Within WC, CuNi (P6$_3$/mmc, #194) is found to have a near-Fermi-level density of states (DOS, window half-width ≈ 0.2 eV) of 0.895 states/eV per atom and an average v$_F$ of 3.209 10⁵ m/s.

Within HSE06, a selenium substitutional on chlorine (1-fold site) in Hg$_2$PdRb$_2$Cl$_8$ (C2/m, #12) (1-in-16 replacement) is found to have a substitution energy of 1.8 eV.

An antimony substitutional on copper in L12 Cu$_3$Pt (1-in-24 replacement) was studied in r2SCAN+SOC, where its substitution energy equals -0.2 eV.

The (10$\bar{1}$0) face of BiAu (P6$_3$/mmc, #194) (4.0 Å thick film) was studied in HSE06 (remark: doubtful), where its electron work function equals 3.6 eV.